Simulation summary

Formula  Symmetry  Case  Theory  Remark  Result
decomposition of surface-bound CCHCHCHC(C)O to surface-bound CCHCHCC(C)O and hydrogen adatom on Ir(211)  -  -  non-spin-polarized r2SCAN+rVV10//rev-vdW-DF2  the same calculation in rev-vdW-DF2 missed its lab check; these minima needn't be the lowest  ΔE‡_fwd relative to the local minimum adjoining the TS on the reactant side 0.551 eV; transition-state energy relative to the local minimum just after it on the reaction path 0.827 eV
Zn solute at the (10-13)[1-210] STGB in hcp Ru  -  substituted for Ru, areal solute concentration 4.5 atoms/nm²  LAK + Landauer transport  the same calculation in r2SCAN missed its lab check on pure metals' clean boundaries; may not be converged  solute-induced increase in specific grain boundary resistance 0.247 fΩ m²; specific resistance 0.566 fΩ m²; average reflection probability R 50.0 %; Landauer G/A 0.8840 ×10¹⁵ S/m²
alpha-alumina  R-3c  Fe_{Al}, overall spin moment 4 μB when the defect charge is +1, 5 μB when it is 0, metastable arrangement when it is +1  HSE06  -  generalized coordinate change ΔQ, charge states +1/0 1.39 amu^½ Å; ΔR_max between charge states +1 and 0 0.13 Å
Si3N4 (amorphous)  -  one N2 molecule, lowest-energy site in one cell, centered 2.61 Å from the nearest atom of the pristine glass, shortest contact N–Si 2.21 Å  PBE0-D3(BJ) on r2SCAN+rVV10 geometries  not checked against measurements; a learned potential made the glass; for the intact gas, which may also react with the glass  insertion energy (from the gas phase, negative when bound) 0.55 eV
hydroxylated monoclinic ZrO2 (-111) surface with a bridging OH density of 4.5 nm⁻²  -  reaction O-H* + Mo(NMe2)4 → O-Mo(NMe2)3* + HNMe2 (Mo(NMe2)4 = tetrakis(dimethylamido)molybdenum), supercell area of 1.33 nm²  optB88-vdW//r2SCAN+rVV10  r2SCAN+rVV10 missed its lab check on barriers; a lower path may exist; its electronic state is in doubt  TS energy relative to separated reactants -0.93 eV
NbOCl2 + Cl⁺ + 2e⁻ channel in the electron ionization of gas-phase NbOCl3  -  -  B2GP-PLYP-D3(BJ)//ωB97X-D3(BJ)  not checked against measurements  thermochemical threshold at 0 K 17.44 eV
the reaction CHCHCHC(CH)CHC* + O* → CCHCHC(CH)CHC* + OH* on Rh(111)  -  -  harmonic transition-state theory on rev-vdW-DF2  this method missed its lab check on barriers  common logarithm of the rate constant of the forward reaction in s⁻¹ per site, at 200 °C and unit coverages -0.8; common logarithm of the rate constant of the forward reaction in s⁻¹ per site, at 300 °C and unit coverages 1.7; common logarithm of the rate constant of the forward reaction in s⁻¹ per site, at 400 °C and unit coverages 3.4; log₁₀(k_−1/s⁻¹), reverse step, per site with θ = 1 for each reacting adsorbate, T = 300 °C 2.4
S impurity at the Σ9 (221)[1-10] symmetric tilt grain boundary in body-centered cubic Mo  -  1 solute atom per 0.89 nm²  PBEsol  only its sign in r2SCAN was checked against measurements  Rice-Wang change in cleavage work per impurity atom (negative when embrittling), impurity left in place on cleavage -1.56 eV
(101) surface of α-cristobalite SiO2 with a single-silanol density of 4.9 nm⁻²  -  O atom (in H3HfO3; bonded to H and Hf; accepting an H bond from O; one of 3 alike) of the adsorbed product of the step O-HfCl(OH)2* + H2O → O-Hf(OH)3* + HCl (earlier: HfCl4 binds at O-H and loses Cl as HCl, then H2O replaces the grafted group's Cl with OH, releasing HCl (twice)), θ = 0.61 nm⁻²  r2SCAN on r2SCAN+rVV10 geometries  the product may have lower forms  Q_Bader of O (ground state) -1.31 e; net Bader charge of the core-ionized oxygen atom, core-hole charge included -0.93 e; Bader electron gain ΔN of the adsorbate in response to core ionization (overestimates the transferred charge) 0.16; highest minus lowest initial-state O 1s core-level shift (CLS) among like atoms 0.15 eV
K adatom on suspended graphene containing a divacancy (DV)  -  TS for passing through the sheet  r2SCAN+rVV10  -  atom–sheet distance, measured from the sheet's mid-plane 0.01 Å; K Bader charge 0.73 e; K magnetic moment (Hirshfeld) 0.08 Bohr magnetons; total magnetic moment 1 Bohr magnetons; minimum K–C distance 2.24 Å; energy required to deform the sheet 4.85 eV
Cr–Cr pair (neutral atoms, isolated)  -  lowest-lying state found, measured from the free-atom dissociation limit  scalar-relativistic PBE0  not checked against measurements  interatomic potential at 0.5 Å 1048.1 eV; interatomic potential at 0.6 Å 526.7 eV; interatomic potential at 0.7 Å 274.9 eV; interatomic potential at 0.8 Å 150.1 eV; interatomic potential at 0.9 Å 84.69 eV; interatomic potential at 1 Å 47.77 eV
Ti on W's site in free-standing monolayer 2H-WSe2  -  -  r2SCAN+rVV10  such values missed their lab check  E(0/+1) - E_VBM -0.17 eV; donor ionization energy (0/+1) 1.87 eV; (+1/0) charge transition level relative to the vacuum level -5.52 eV; acceptor ionization energy (-1/0) 0.63 eV; E_CBM - E(-1/0) 1.07 eV; (0/-1) charge transition level relative to the vacuum level -4.71 eV
PbZr2C MAX phase  -  r2SCAN-optimized geometry  r2SCAN with spin–orbit coupling  -  specific Sharvin conductance, (0001) plane 0.210 ×10¹⁵ S/m²; specific Sharvin conductance, (10-10) plane 0.599 ×10¹⁵ S/m²; specific Sharvin conductance, (11-20) plane 0.600 ×10¹⁵ S/m²; specific Sharvin conductance, (10-11) plane 0.593 ×10¹⁵ S/m²
In-Zn-O in the amorphous phase (In:Zn at. ratio 5:1)  -  O atom (bonded to 3 In at 2.06 to 2.18 Å) (the lower in coupling of 2 such), defect-free, melt-quenched sample 2  HSE06 on r2SCAN geometries  such values missed their lab check; a learned potential made the glass  ¹⁷O NMR quadrupolar coupling parameter C_Q 4.12 MHz
reaction AlF* + H* → Al* + HF* on Al-terminated γ-TiAl(110)  -  -  rev-vdW-DF2  the saddle has no imaginary mode on a rigid slab  length of the breaking Al-F bond in the transition state 2.33 Å; F···H distance in the TS geometry (bond making) 0.98 Å; net adsorbate charge at the transition state from Bader analysis -0.37 e; ZPVE correction to the forward barrier height 0.02 eV
amorphous multicomponent oxide with In, Ga and Zn cations in a mole ratio of 3:1:2  -  Ga atom (bonded to 4 O; 3.87 Å from the defect) at an O vacancy holding one H (charge +1; as H on metal; the missing O was bonded to 4 In; nearest metals In at 2.1 Å, In at 2.3 Å, In at 2.3 Å, In at 2.5 Å and Ga at 3.5 Å)  r2SCAN  not checked against measurements; a learned potential made the glass; without the cell's charged background, about 0.2 eV higher per unit of positive charge; with the core hole its sign may differ  initial-state ΔBE(Ga 1s) vs. the Ga mean in the defect-free film -0.13 eV; ΔE_B(Ga 1s, initial state) with respect to the same site in the defect-free cell 0.07 eV
the aqueous cleavage of the B-O bond of B(OH)2-OSi(OH)3 (a cluster model of borosilicate glass) by water  -  3 further explicit waters, in pure water, an alternative to the lowest path found, associative path  ωB97M-V/C-PCM//B3LYP-D4  this method missed its lab check  ΔG‡ at 25 °C (maximum rise in G from the reactants or any prior minimum) 59.9 kJ/mol
monoclinic IGZO  P2/m  Zn_{Ga}–Zn_{Ga} complex, Ga and Zn ordered in rows, charge -1, spin 1/2, about Cs symmetry, nucleus: Zn with 4 O at 1.96 to 2.04 Å, part of the defect, 2.04 Å from the atom with the most spin, mean of 2 alike  HSE06  the isotropic part lacks core polarization  isotropic hyperfine coupling constant of ⁶⁷Zn -12.8 MHz; ⁶⁷Zn anisotropic hyperfine constant b (A∥ = a + 2b) -0.57 MHz
surface reaction Al(CH3)2Cl2_ads → Al(CH3)Cl2_ads + CH3_ads on Al3Ta(110), Al termination  -  -  r2SCAN+rVV10//rev-vdW-DF2  this method puts whole depositions too far uphill  ΔE_rxn (species adsorbed separately) -0.49 eV
the gas-phase dissociative ionization e⁻ + Ge(OH)(Me-amd) → Ge(OH)⁺ + Me-amd + 2 e⁻  -  Me-amd: N,N'-dimethylacetamidinato  ωB97M-V//ωB97X-D3(BJ)  not checked against measurements  thermochemical threshold at 0 K 10.40 eV
wurtzite Zn0.67Mg0.33O with scandium substituted on 4.17% of cation sites and a compensating cation-vacancy concentration of 2.08% of cation sites  -  zero pressure, one Zn29Mg16Sc2O48 SQS  r2SCAN+rVV10  -  mean basal-plane Born effective charge of Zn (⊥ c) 2.01 e; mean c-axis Born effective charge of Zn 2.05 e; mean basal-plane Born effective charge of Mg (⊥ c) 1.89 e; mean c-axis Born effective charge of Mg 1.98 e; mean basal-plane Born effective charge of Sc (⊥ c) 3.13 e; mean c-axis Born effective charge of Sc 3.50 e
monoclinic hafnium oxide  -  B_{Hf}, M_tot = 2 μ_B at q = +1, M_tot = 1 μ_B at q = 0  HISS  it has rearranged away from the named sites; the same atoms are lower as another defect; the host itself traps this carrier about as well; this method missed its lab check  E(0/+1) - E_VBM 1.00 eV; donor ionization energy (0/+1) 5.58 eV
gallium nitride  -  Co_{Ga}, M_tot = 5 μ_B at q = +1, M_tot = 4 μ_B at q = 0  HSE06 + one-dimensional multiphonon theory  such values missed their lab check badly, and real capture can be far faster  hole capture cross-section σ_p at 300 K via direct multiphonon emission, defect charge q = 0 before capture 5.6e-18 cm²; hole capture cross-section σ_p at 150 K via direct multiphonon emission, defect charge q = 0 before capture 6.4e-18 cm²; hole capture cross-section σ_p at 450 K via direct multiphonon emission, defect charge q = 0 before capture 5.7e-18 cm²; hole capture coefficient C_p at 300 K by direct multiphonon capture, initial charge state 0 5.6e-11 cm³/s; apparent activation energy E_σ for hole capture at charge 0, from the cross-section near 300 K 0.00 eV
H-covered Si(001)-2×1  -  reaction SnCl4(g) + H* → SnCl3* + HCl(g) (exchange with a surface group; the two bonds swap partners) at a surface Ge atom next to Ge, 2.36 nm² cell  ωB97M-V//r2SCAN+rVV10  not checked against measurements; other bonds change too  E_a (relative to the adsorbed state) 1.29 eV; transition state energy with respect to the isolated reactants 0.81 eV; reverse activation energy from the adsorbed products 1.65 eV; overall energy barrier including desorption (largest rise from any state to a later one) 1.29 eV
gaseous GaMe2(NHMe)  -  name: dimethyl(methylamido)gallium  binary-encounter-Bethe (BEB) theory on Hartree-Fock orbitals with an ωB97M-V threshold  not checked against measurements  total electron ionization (EI) cross-section maximum 14.3 Å²; energy of the electron-impact ionisation cross-section maximum 75 eV
Hf3AlN  Cmcm  r2SCAN structure, axes a < c < b  LAK + Boltzmann transport with a constant relaxation time  the same calculation in r2SCAN missed its lab check on Hall coefficients for a constant mean free path; so anisotropic that a polycrystal's value can lie far from the mean  ordinary R_H at 295 K (H ∥ a, low-field limit, negative if electron-like) 16.9 ×10⁻¹⁰ m³/C; ordinary Hall coefficient R_0 at 295 K in a weak field parallel to b (negative for electron-like carriers) 0.594 ×10⁻¹⁰ m³/C; ordinary part of the weak-field Hall coefficient at 295 K for H//c (R_H < 0 if electron-like) -1.99 ×10⁻¹⁰ m³/C; orientationally averaged weak-field ordinary Hall coefficient at 295 K 5.17 ×10⁻¹⁰ m³/C
Si(100)-(2×1), with one H on each dimer atom  -  etch step (*Si)2(*SiH)SiCl + Cl2(g) → (*Si)2SiCl2 + *SiHCl (Cl2 breaking the Si-Si dimer bond), 1.18 nm² cell  RPBE//r2SCAN+rVV10  not checked against measurements  initial-state adsorption energy E_ads (negative values indicate binding) 0.12 eV; reaction energy from the separated reactants to the product -2.26 eV
Ta(NH3)Br5* → Ta(NH3)Br4* + Br* on the N-terminated ε-TaN(10-11) surface  -  -  rev-vdW-DF2  the saddle is mainly another motion than the bond's breaking  length of the breaking Ta-Br bond in the transition state 2.95 Å; magnitude of the TS imaginary frequency with the slab atoms held fixed 10 1/cm; net adsorbate charge at the transition state from Bader analysis -0.64 e; ZPVE correction to the forward barrier height -0.02 eV
gas-phase formation of WO2(SiH3)Cl and HCl from WO2Cl2 and SiH4 by silylation  -  -  transition-state theory with Eckart tunneling on PW6B95-D3(BJ)//ωB97X-D3(BJ)  not checked against measurements  log10 rate constant (cm3 molecule-1 s-1, 100 °C, high-P limit) -36.2; log10 rate constant (cm3 molecule-1 s-1, 200 °C, high-P limit) -31.2; log10 rate constant (cm3 molecule-1 s-1, 300 °C, high-P limit) -27.9; log10 rate constant (cm3 molecule-1 s-1, 400 °C, high-P limit) -25.5
gas-phase oxidative addition of NH3 to MoCl4 to form MoH(NH2)Cl4  -  -  ωB97M-V//ωB97X-D3(BJ)  this method missed its lab check on activation energies  ΔH‡ (298 K, singlet path, vs. separated reactants) 177.7 kJ/mol
amorphous multicomponent oxide with In, Ga and Zn cations in a mole ratio of 1:4:1  -  In atom (with a share of the trapped electrons; neighbours O at 2.09, 2.14, 2.24, 2.31 and 2.59 Å; nearest metal In at 2.82 Å; 3.92 Å from the defect) at interstitial H (charge -1; as a hydroxyl; nearest metals Ga at 2.4 Å, Ga at 2.5 Å, In at 2.6 Å, Ga at 2.7 Å and In at 2.9 Å)  HSE06 ΔSCF on r2SCAN geometries  not checked against measurements; a learned potential made the glass; metals trap two of the electrons, and in HSE06 such forms are almost never as stable as charge +1; includes a lasting rearrangement of the glass; without the cell's charged background, about 0.2 eV higher per unit of positive charge  In 3d BE shift vs. mean In BE of the defect-free film -0.49 eV
SiO2/4H-SiC (polar faces, model 3)  -  Si atom (bonded to 1 H at 1.48 Å and 3 C at 1.89 to 1.91 Å; 0.6 Å into the 4H-SiC from the interface at the Si face (0001) of 4H-SiC) in a stack  HSE06 ΔSCF  atoms' shifts narrowly missed their lab check; one small model of the interface; the frozen core made Si's shifts 12% too large in test molecules  Si 2p chemical shift from the average binding energy in the bulk-like region of the 4H-SiC -0.06 eV